Simulation summary

low-density non-crystalline InGaZnO4 (mass density 5.24 g/cm³), In atom (neighbours O at 2.06, 2.07, 2.09 and 2.30 Å; H at 1.80 Å; nearest metal Zn at 2.98 Å; 1.8 Å from the defect) at an O vacancy holding one H (charge +1; as H on metal; the missing O was bonded to 2 In and 2 Zn; nearest metals In at 2.0 Å, Zn at 2.2 Å, In at 2.2 Å, Zn at 2.3 Å and Ga at 3.4 Å) by r2SCAN (remark: not checked against measurements; a learned potential made the glass; without the cell's charged background, about 0.2 eV higher per unit of positive charge; with the core hole its sign may differ) => initial-state indium 1s core-electron binding energy minus its mean value in the film without defects 0.07 eV, change in the atom's initial-state In 1s binding energy on introducing the defect 0.43 eV